DFT results

We ran PBEsol on substitutional Mg_Hf in an a-HfO₂/a-SiO₂ stack between TiN(001) electrodes with an O excess of 1.7 nm⁻² (2.5 Å from the electrode's outer plane at interface 1 (with the amorphous HfO2), at a site bonded to 1 N + 6 O, 8.6×10¹³ per cm²) (remark: one site in one model; not checked against measurements) and found that its E_f(E_F = E_F,electrode) relative to hcp Mg and hcp Hf is 1.40 eV.
We ran LAK on Ti_Zr in the TiN(001)/a-ZrO₂/TiN(001) stack with 5.2 excess O per nm² (2.3 Å from the electrode's outer plane at interface 1, at a site bonded to 1 N + 6 O, 8.6×10¹³ per cm²) (remark: one site in one model; includes a wider rearrangement of the stack; not checked against measurements) and found that its E_f(E_F = E_F,electrode) relative to hcp Ti and hcp Zr is 1.06 eV.
We ran r2SCAN on C interstitial in a stack of monoclinic HfO₂(010) between two TiN(001) electrodes with 7.5 more O per nm² (0.7 Å from the electrode's outer plane at interface 1, 9.4×10¹³ per cm²) (remark: one site in one model; not checked against measurements) and found that its formation energy at the electrode's Fermi level (against graphite) is 1.72 eV.
When C_O in the Mo(110)–m-HfO₂(010)–Mo(110) capacitor stack (9.8 Å from the electrode's outer plane at interface 1, in the monoclinic HfO2, at a site bonded to 3 Hf, 9.4×10¹³ per cm²) is calculated with HSE06 (remark: one site in one model; a lone defect's would differ; not checked against measurements), the formation energy at the electrode Fermi level, referenced to graphite and molecular O₂ is 7.98 eV.